First-principles data

gaseous MgCl(NH2), name: amidochloromagnesium by binary-encounter-Bethe (BEB) theory on G0W0 levels//ωB97X-D3(BJ) (remark: not checked against measurements) => electron-impact total ionization cross section (TICS) at 70 eV 9.23 Å², electron-impact total ionization cross section (TICS) at 100 eV 8.73 Å², electron-impact total ionization cross section (TICS) at 200 eV 6.66 Å², electron-impact total ionization cross section (TICS) at 500 eV 3.78 Å², electron-impact total ionization cross section (TICS) at 1000 eV 2.26 Å²
gaseous S(OEt)2, name: diethoxosulfur by binary-encounter-Bethe (BEB) theory on Hartree-Fock orbitals with an ωB97M-V threshold (remark: not checked against measurements) => electron-impact total ionization cross section (TICS) at 70 eV 16.4 Å², electron-impact total ionization cross section (TICS) at 100 eV 16.3 Å², electron-impact total ionization cross section (TICS) at 200 eV 13.2 Å², electron-impact total ionization cross section (TICS) at 500 eV 7.88 Å², electron-impact total ionization cross section (TICS) at 1000 eV 4.81 Å²
gaseous POI2, name: diiodooxophosphorus by binary-encounter-Bethe (BEB) theory on G0W0 levels//ωB97X-D3(BJ) (remark: not checked against measurements) => electron-impact total ionization cross section (TICS) at 70 eV 15.0 Å², electron-impact total ionization cross section (TICS) at 100 eV 14.0 Å², electron-impact total ionization cross section (TICS) at 200 eV 10.6 Å², electron-impact total ionization cross section (TICS) at 500 eV 5.94 Å², electron-impact total ionization cross section (TICS) at 1000 eV 3.54 Å²
gaseous SiH3(OPh), name: (phenoxy)silane by binary-encounter-Bethe (BEB) theory on G0W0 levels//ωB97X-D3(BJ) (remark: not checked against measurements) => electron-impact total ionization cross section (TICS) at 70 eV 19.5 Å², electron-impact total ionization cross section (TICS) at 100 eV 18.9 Å², electron-impact total ionization cross section (TICS) at 200 eV 14.9 Å², electron-impact total ionization cross section (TICS) at 500 eV 8.72 Å², electron-impact total ionization cross section (TICS) at 1000 eV 5.27 Å²
gaseous TeCl(OSiMe3), name: chloro(trimethylsiloxo)tellurium by binary-encounter-Bethe (BEB) theory on Hartree-Fock orbitals with an ωB97M-V threshold (remark: not checked against measurements) => electron-impact total ionization cross section (TICS) at 70 eV 20.4 Å², electron-impact total ionization cross section (TICS) at 100 eV 19.7 Å², electron-impact total ionization cross section (TICS) at 200 eV 15.3 Å², electron-impact total ionization cross section (TICS) at 500 eV 8.83 Å², electron-impact total ionization cross section (TICS) at 1000 eV 5.31 Å²
gaseous SeMe(NHtBu), name: (tert-butylamido)(methyl)selenium by binary-encounter-Bethe (BEB) theory on Hartree-Fock orbitals with an ωB97M-V threshold (remark: not checked against measurements) => electron-impact total ionization cross section (TICS) at 70 eV 19.9 Å², electron-impact total ionization cross section (TICS) at 100 eV 19.2 Å², electron-impact total ionization cross section (TICS) at 200 eV 15.0 Å², electron-impact total ionization cross section (TICS) at 500 eV 8.72 Å², electron-impact total ionization cross section (TICS) at 1000 eV 5.26 Å²
gaseous TiCp2Cl2, name: dichlorobis(cyclopentadienyl)titanium by binary-encounter-Bethe (BEB) theory on G0W0 levels//ωB97X-D3(BJ) (remark: not checked against measurements) => electron-impact total ionization cross section (TICS) at 70 eV 35.1 Å², electron-impact total ionization cross section (TICS) at 100 eV 33.8 Å², electron-impact total ionization cross section (TICS) at 200 eV 26.5 Å², electron-impact total ionization cross section (TICS) at 500 eV 15.4 Å², electron-impact total ionization cross section (TICS) at 1000 eV 9.29 Å²
gaseous MoOS2, name: oxodisulfidomolybdenum by binary-encounter-Bethe (BEB) theory on G0W0 levels//ωB97X-D3(BJ) (remark: not checked against measurements) => electron-impact total ionization cross section (TICS) at 70 eV 14.4 Å², electron-impact total ionization cross section (TICS) at 100 eV 13.7 Å², electron-impact total ionization cross section (TICS) at 200 eV 10.7 Å², electron-impact total ionization cross section (TICS) at 500 eV 6.19 Å², electron-impact total ionization cross section (TICS) at 1000 eV 3.73 Å²
gaseous BMe2(CH2SiMe3), name: dimethyl(trimethylsilylmethyl)borane by binary-encounter-Bethe (BEB) theory on Hartree-Fock orbitals with an ωB97M-V threshold (remark: not checked against measurements) => electron-impact total ionization cross section (TICS) at 70 eV 22.2 Å², electron-impact total ionization cross section (TICS) at 100 eV 21.5 Å², electron-impact total ionization cross section (TICS) at 200 eV 16.7 Å², electron-impact total ionization cross section (TICS) at 500 eV 9.67 Å², electron-impact total ionization cross section (TICS) at 1000 eV 5.82 Å²
gaseous BeF, name: beryllium monofluoride by binary-encounter-Bethe (BEB) theory on G0W0 levels//ωB97X-D3(BJ) (remark: not checked against measurements) => electron-impact total ionization cross section (TICS) at 70 eV 3.06 Å², electron-impact total ionization cross section (TICS) at 100 eV 3.03 Å², electron-impact total ionization cross section (TICS) at 200 eV 2.53 Å², electron-impact total ionization cross section (TICS) at 500 eV 1.58 Å², electron-impact total ionization cross section (TICS) at 1000 eV 0.988 Å²
gaseous Si(nPr)Cl, name: chloro(propyl)silicon by binary-encounter-Bethe (BEB) theory on G0W0 levels//ωB97X-D3(BJ) (remark: not checked against measurements) => electron-impact total ionization cross section (TICS) at 70 eV 16.0 Å², electron-impact total ionization cross section (TICS) at 100 eV 15.2 Å², electron-impact total ionization cross section (TICS) at 200 eV 11.6 Å², electron-impact total ionization cross section (TICS) at 500 eV 6.62 Å², electron-impact total ionization cross section (TICS) at 1000 eV 3.96 Å²
gaseous NiF(dmamp), name: (1-dimethylamino-2-methyl-2-propoxo)fluoronickel by binary-encounter-Bethe (BEB) theory on G0W0 levels//ωB97X-D3(BJ) (remark: not checked against measurements) => electron-impact total ionization cross section (TICS) at 70 eV 24.1 Å², electron-impact total ionization cross section (TICS) at 100 eV 24.5 Å², electron-impact total ionization cross section (TICS) at 200 eV 20.9 Å², electron-impact total ionization cross section (TICS) at 500 eV 13.1 Å², electron-impact total ionization cross section (TICS) at 1000 eV 8.21 Å²